Simulation summary

According to r²SCAN, L21 Ru2MnSi has an electron occupation of the 4d subshell per ruthenium atom of 7.5, an occupied Ru 4d band center relative to the Fermi level of -3.06 eV, an electron occupation of the 3d subshell per manganese atom of 5.6, an occupied Mn 3d band center relative to the Fermi level of -3.00 eV, an electron occupation of the 3p subshell per silicon atom of 2.8 and an occupied Si 3p band center relative to the Fermi level of -4.76 eV. At the r2SCAN+U level, Cs2 O9 V4 in I-42d shows a pressure coefficient of the band gap dE_g/dP of -1.2 meV/GPa, a calculated hydrostatic deformation potential of the gap (dE_g/dlnV) of 0.05 eV, a calculated direct-gap volume deformation potential aV of 0.05 eV, a d ln M/d ln V of 0.11 and a bulk modulus B of 41.7 GPa. At the r2SCAN+rVV10 level, Br3 Pd1 in C2/c shows a calculated smallest direct gap of 0.49 eV. At the r²SCAN level, YPO4 in P21/c shows a valence-band separation Ev1 − Ev2 of 0.00 eV. According to r²SCAN, Ag1 Al1 Sr1 Zn2 in Imm2 has an elastic constant C44 of 32.5 GPa, an elastic constant C55 of 29.3 GPa and an elastic constant C66 of 16.8 GPa. At the r2SCAN+rVV10 level, C12H12BrNO5 in P2_1 shows a ⟨q_Bader⟩(C) of 0.23 e, a ⟨q_Bader⟩(H) of 0.12 e, a ⟨q_Bader⟩(O) of -0.90 e, a ⟨q_Bader⟩(N) of 0.36 e and a ⟨q_Bader⟩(Br) of -0.04 e. At the r2SCAN+SOC level, GeOF2 in C2/m shows a valence-band spin-splitting energy of 0.00 meV, a valence-band spin-splitting coefficient α of 0.00 eV Å, a SOC-induced conduction-band spin splitting of 0.00 meV and a k-linear conduction-band spin-splitting coefficient of 0.00 eV Å. According to r²SCAN, Fe5 Mn1 in Cm has a manganese electric field gradient (Vzz) of 2.99 ×10²¹ V/m², a Mn quadrupolar asymmetry parameter ηQ of 0.45, an absolute value of eQV_zz/h at the manganese nucleus of 23.8 MHz and a max. NQR freq. (Mn) of 6.89 MHz. According to r²SCAN, Co1 Cu1 Hf1 S4 in Imma has an average electron effective mass of 0.79 m_0. At the r²SCAN level, Ir1 Ni1 Ta2 in P4/mmm shows a real part of the dielectric function at 633 nm of 1.3 and an Im(ε) at 633 nm of 32. At the r²SCAN level, Ca2NiPtZn in Imm2 shows a R at λ = 450 nm of 43 %, a R at λ = 550 nm of 50 %, a R at λ = 633 nm of 55 % and a R at λ = 650 nm of 56 %. According to r²SCAN, Ho4IrIn in F-43m has a partial DOS of Ho 5d states at EF per eV and Ho atom of 0.64, a partial DOS of Ir 5d states at EF per eV and Ir atom of 0.18, a partial DOS of In 5s states at EF per eV and In atom of 0.008 and a partial DOS of In 5p states at EF per eV and In atom of 0.31.